First-principles data

Task: estimate the PBE+D3 result for the (010) facet of orthorhombic MgCd<sub>2</sub>Zn<sub>2</sub>Te<sub>5</sub> (Imm2) (thickness t = 4.5 Å).
Answer: electron affinity 2.90 eV